Calculated properties

[r²SCAN+rVV10//rev-vdW-DF2] the reaction Ru(EtCp)(dmpd)* → Ru(dmpd)* + (EtCp)* on Ru(0001) precovered with 7.5 NH per nm², 1.59 nm² cell, dmpd: 2,4-dimethylpentadienyl (remark: the same calculation in rev-vdW-DF2 missed its lab check on clean surfaces' barriers; the layer has a lower arrangement that the search missed; DFT didn't follow the whole path; it binds differently on the clean surface; the clean surface's value is doubtful): transition-state energy relative to that on the clean surface, both referenced to the gas phase = 1.66 eV
[optB88-vdW//rev-vdW-DF2] conversion of adsorbed CH₃OH to adsorbed CH₂OH plus adsorbed hydrogen on Rh(111) covered beforehand by 1.3 hfac per nm², 1.57 nm² cell, hfac: hexafluoroacetylacetonate (remark: the same calculation in rev-vdW-DF2 missed its lab check on clean surfaces' barriers; the clean surface's cell may differ in width): transition-state energy relative to that on the clean surface, both referenced to the gas phase = -0.44 eV
[rev-vdW-DF2] the reaction AlH3(N(CH3)3)* → AlH2(N(CH3)3)* + H* on Al-terminated RuAl(100) precovered with 1.9 chd per nm², 1.61 nm² cell, chd: 1,3-cyclohexadiene (remark: this method missed its lab check on clean surfaces' barriers; the clean surface's cell may differ in width): transition-state energy relative to that on the clean surface, both referenced to the gas phase = -0.31 eV
[rev-vdW-DF2] reaction Ir(MeCp)(cod)* → Ir(MeCp)* + cod* on Ir(211) precovered with 7.7 NH per nm², 1.82 nm² cell, cod: 1,5-cyclooctadiene (remark: this method missed its lab check on clean surfaces' barriers; DFT didn't follow the whole path; it binds differently on the clean surface; the clean surface's value is doubtful): transition-state energy relative to that on the clean surface, both referenced to the gas phase = 4.18 eV
[RPBE//rev-vdW-DF2] Ta(CH₃)₃Cl₂* → Ta(CH₂)(CH₃)₂Cl₂* + H* on I-precovered, Si-terminated TaSi₂(101̄2) (6.5 I/nm²), periodic surface cell of 1.53 square nanometres (remark: the surface itself rearranges; the layer rearranges into a higher form than its reference, and a lower one may exist; the search may have missed a lower arrangement of the layer; it binds differently on the clean surface): transition-state energy relative to that on the clean surface, both referenced to the gas phase = 2.52 eV
[optB88-vdW//rev-vdW-DF2] loss of one H atom from adsorbed CH₃CH₂I to the Mo(110) surface, leaving CH₂CH₂I* and H*, at an oxygen precoverage of 10.7 atoms per nm², periodic surface cell of 1.12 square nanometres (remark: the same calculation in rev-vdW-DF2 missed its lab check on clean surfaces' barriers; the layer has a lower arrangement that the search missed; the barrier may be too high, as the path starts above the reactants' lowest state; the layer rearranges into a higher form than its reference, and a lower one may exist; the clean surface's value is doubtful; further bonds break past the saddle): transition-state energy relative to that on the clean surface, both referenced to the gas phase = 1.33 eV
[rev-vdW-DF2] reaction TiCpCl3* → TiCpCl2* + Cl* on Al-terminated γ-TiAl(110) precovered with 17.5 Al per nm², periodic surface cell of 1.37 square nanometres (remark: this method missed its lab check on clean surfaces' barriers; it binds differently on the clean surface; the clean surface's value is doubtful): transition-state energy relative to that on the clean surface, both referenced to the gas phase = -0.40 eV
[optB88-vdW//rev-vdW-DF2] reaction Ni(CH2CHCH2)(Cp)* → Ni(CH2CHCH)(Cp)* + H* on Al/Ni-terminated NiAl(110) precovered with 12.8 Al per nm², periodic surface cell of 0.94 square nanometres (remark: the same calculation in rev-vdW-DF2 missed its lab check on clean surfaces' barriers; the surface itself rearranges; the clean surface was searched harder than the layer; it binds differently on the clean surface): transition-state energy relative to that on the clean surface, both referenced to the gas phase = -1.47 eV
[RPBE//rev-vdW-DF2] reaction Si2H6* → 2 SiH3* on Ni/Si-terminated NiSi(111) precovered with 6.9 Cl per nm², periodic surface cell of 1.16 square nanometres (remark: the surface itself rearranges; the layer rearranges into a higher form than its reference, and a lower one may exist; only an estimate, as no saddle converged; it binds differently on the clean surface): transition-state energy relative to that on the clean surface, both referenced to the gas phase = 1.23 eV
[rev-vdW-DF2] reaction Ti(N(CH3)2)4* → Ti(CH3NCH2)(N(CH3)2)3* + H* on Si-terminated C54-TiSi2(111) precovered with 7.7 CH3 per nm², periodic surface cell of 1.82 square nanometres (remark: this method missed its lab check on clean surfaces' barriers; the surface itself rearranges; it binds differently on the clean surface): transition-state energy relative to that on the clean surface, both referenced to the gas phase = 1.78 eV
[optB88-vdW//rev-vdW-DF2] reaction RhCl3* → RhCl2* + Cl* on Si-terminated MnP-type RhSi(011) (axes b < a < c) precovered with 7.6 Cl per nm², periodic surface cell of 1.58 square nanometres (remark: the same calculation in rev-vdW-DF2 missed its lab check on clean surfaces' barriers; the layer rearranges into a higher form than its reference, and a lower one may exist): transition-state energy relative to that on the clean surface, both referenced to the gas phase = 2.08 eV
[optB88-vdW//rev-vdW-DF2] Si₂H₆* → SiH₃SiH₂* + H* on F-precovered, Si-terminated Mo₃Si(110) (17.7 F/nm²), periodic surface cell of 1.35 square nanometres (remark: the same calculation in rev-vdW-DF2 missed its lab check on clean surfaces' barriers; the surface itself rearranges; the layer rearranges into a higher form than its reference, and a lower one may exist; it binds differently on the clean surface): transition-state energy relative to that on the clean surface, both referenced to the gas phase = 3.35 eV